{"formula": "hydroxylated m-HfO2(001) with 7.6 bridging OH/nm²", "case": "band of the O-H stretch of hydrogen-bonded OH bonded to two Hf (the higher in wavenumber of 2 such; one mode per cell) at the reacting site before the step O-H* + O-HfCl3* → (O)2HfCl2* + HCl (earlier: HfCl4 binds at O-H and loses Cl as HCl; one surface proton had also moved), 1.1 nm² cell", "xc": "r²SCAN+rVV10", "remark": "not checked against measurements", "IR band intensity per simulation cell (electric field along the surface normal) [km/mol]": 4.5}